DFT results

| Compound | Space group | System | Theory | Computed electronic band gap [eV] |
|---|---|---|---|---|
| (10-10) PtCu2 surface | P-3m1, #164 | 11.6 Å thick film | HSE12s | 0.00 |